Formula, Symmetry, Theory, Remark, Total magnetic moment per atom [μ_B/atom]
Ba2PtSi3, "P6/mmm, no. 191", PBE, -, 0.00
MgV4O5, P3m1, r2SCAN+U, -, 0.00
TaNiSi, "Pnma, no. 62", r2SCAN, -, 0.00
CaPtIn, Pnma, r2SCAN, -, 0.00
BiAl2SbO6, "P63, no. 173", r2SCAN+rVV10, -, 0.00
Zr2BeP2, "P63/mmc, no. 194", rev-vdW-DF2, -, 0.00
diyttrium tritelluride, "Fddd, no. 70", PBE, -, 0.00
CeFe2C2, Fddd, r2SCAN, the magnetic order is undecided, 0.11